Ba2Pt4ZnSn3 (#115) was studied in r2SCAN, where its minimum platinum–tin bond distance d_min equals 2.68 angstrom, its minimum platinum–zinc bond distance d_min equals 2.68 angstrom and its minimum barium–zinc bond distance d_min equals 3.53 angstrom.
Within r2SCAN+rVV10, Pb2AtBr3 (#156) is found to have a minimum lead–bromine bond distance d_min of 3.04 angstrom and a minimum lead–astatine bond distance d_min of 3.30 angstrom.
Cs2LiAgF6 (#164) was studied in r2SCAN, where its minimum lithium–fluorine bond distance d_min equals 2.05 angstrom, its minimum silver–fluorine bond distance d_min equals 2.08 angstrom and its minimum cesium–fluorine bond distance d_min equals 3.14 angstrom.
Within r2SCAN, HfCo4Ir (#216) is found to have a Co–Co nearest-neighbor distance of 2.38 angstrom, a minimum cobalt–iridium bond distance d_min of 2.79 angstrom and a minimum hafnium–cobalt bond distance d_min of 2.79 angstrom.
EuIr2B2 (#70) was studied in r2SCAN, where its minimum iridium–boron bond distance d_min equals 2.09 angstrom and its minimum europium–boron bond distance d_min equals 3.02 angstrom.
Ca2Y2Pd3 (#166) was studied in r2SCAN, where its minimum yttrium–palladium bond distance d_min equals 2.91 angstrom and its minimum calcium–palladium bond distance d_min equals 3.10 angstrom.
YPd6Si4 (#187) was studied in r2SCAN, where its minimum palladium–silicon bond distance d_min equals 2.40 angstrom and its minimum yttrium–silicon bond distance d_min equals 3.06 angstrom.
SrRhGe (#129) was studied in r2SCAN+rVV10, where its minimum rhodium–germanium bond distance d_min equals 2.46 angstrom and its minimum strontium–germanium bond distance d_min equals 3.21 angstrom.
Within r2SCAN, LaRu3Si7 (#167) is found to have a minimum ruthenium–silicon bond distance d_min of 2.44 angstrom and a minimum lanthanum–ruthenium bond distance d_min of 3.07 angstrom.
Within r2SCAN, Cu6IrO8Br (Fm-3m) is found to have a minimum copper–oxygen bond distance d_min of 1.92 angstrom, a minimum iridium–oxygen bond distance d_min of 2.12 angstrom and a minimum copper–bromine bond distance d_min of 3.21 angstrom.
Within r2SCAN, Pt2SnGe2 (C2/m) is found to have a Ge–Ge nearest-neighbor distance of 2.46 angstrom, a minimum platinum–germanium bond distance d_min of 2.48 angstrom and a minimum platinum–tin bond distance d_min of 2.75 angstrom.
Fr2Pd3US6 (#69) was studied in r2SCAN+rVV10, where its minimum palladium–sulfur bond distance d_min equals 2.35 angstrom, its minimum uranium–sulfur bond distance d_min equals 2.72 angstrom and its minimum francium–sulfur bond distance d_min equals 3.45 angstrom.
Lu3Mg2VS8 (R-3m) was studied in r2SCAN, where its minimum magnesium–sulfur bond distance d_min equals 2.42 angstrom, its minimum vanadium–sulfur bond distance d_min equals 2.52 angstrom and its minimum lutetium–sulfur bond distance d_min equals 2.64 angstrom.
V5Ni (#65) was studied in r2SCAN, where its V–V nearest-neighbor distance equals 2.50 angstrom and its minimum vanadium–nickel bond distance d_min equals 2.53 angstrom.
RaInSb (#62) was studied in r2SCAN+rVV10, where its minimum indium–antimony bond distance d_min equals 2.93 angstrom and its minimum radium–antimony bond distance d_min equals 3.50 angstrom.
Within r2SCAN+rVV10, CaBi2Cu2O4Se2 (#139) is found to have a minimum bismuth–oxygen bond distance d_min of 2.17 angstrom, a minimum calcium–oxygen bond distance d_min of 2.42 angstrom and a minimum copper–selenium bond distance d_min of 2.43 angstrom.
K2LiTaO4 (I-4) was studied in r2SCAN, where its minimum tantalum–oxygen bond distance d_min equals 1.86 angstrom, its minimum lithium–oxygen bond distance d_min equals 1.99 angstrom and its minimum potassium–oxygen bond distance d_min equals 2.64 angstrom.
YAlSn (#63) was studied in r2SCAN, where its minimum aluminum–tin bond distance d_min equals 2.90 angstrom and its minimum yttrium–tin bond distance d_min equals 3.10 angstrom.
Within r2SCAN, YCoRu (#74) is found to have a minimum cobalt–ruthenium bond distance d_min of 2.59 angstrom and a minimum yttrium–ruthenium bond distance d_min of 2.96 angstrom.
Ti4TaZn5 (P4/mmm) was studied in r2SCAN, where its minimum titanium–zinc bond distance d_min equals 2.77 angstrom and its minimum tantalum–zinc bond distance d_min equals 2.81 angstrom.
Cs3RbTe2O8 (P-3m1) was studied in r2SCAN, where its minimum tellurium–oxygen bond distance d_min equals 1.81 angstrom, its minimum rubidium–oxygen bond distance d_min equals 2.79 angstrom and its minimum cesium–oxygen bond distance d_min equals 2.83 angstrom.
NaCuPdF6 (#102) was studied in r2SCAN, where its minimum copper–fluorine bond distance d_min equals 1.95 angstrom, its minimum palladium–fluorine bond distance d_min equals 2.05 angstrom and its minimum sodium–fluorine bond distance d_min equals 2.20 angstrom.
SrTiGe2O7 (#5) was studied in r2SCAN, where its minimum germanium–oxygen bond distance d_min equals 1.72 angstrom, its minimum titanium–oxygen bond distance d_min equals 1.90 angstrom and its minimum strontium–oxygen bond distance d_min equals 2.39 angstrom.
Within r2SCAN, V3CrAl2 (#65) is found to have a Cr–Cr nearest-neighbor distance of 2.48 angstrom, a V–V nearest-neighbor distance of 2.61 angstrom, an Al–Al nearest-neighbor distance of 2.62 angstrom and a minimum chromium–aluminum bond distance d_min of 2.74 angstrom.